DFT results

PBEsol gives Ru2Ca3Sr5N8 in P1 (remark: doubtful: differences from other cells or methods may come from unequal k-meshes, smearings or other settings) a frequency of the highest optical mode at Γ in the computed cell of 685.0 cm^-1.